First-principles data

CsSrCl$_3$ in Cmcm, No. 63 (biaxial ε$_∥$ = +0.75%, (100) plane) was studied in PBEsol+D3(BJ) (remark: doubtful: it relaxed to a cell whose proportions differ from the given one's by over 8%), where its directionally averaged hole effective mass (harmonic mean) equals 1.484 m_0, its strain energy per atom equals 0.587 meV per atom and its half-trace of the in-plane stress tensor (compression negative) equals 0.405 GPa.
Within PBE, Ag2CuSn in Fm-3m is found to have a lowest optical phonon frequency at Γ (imaginary shown as negative) of 80.06 cm^-1.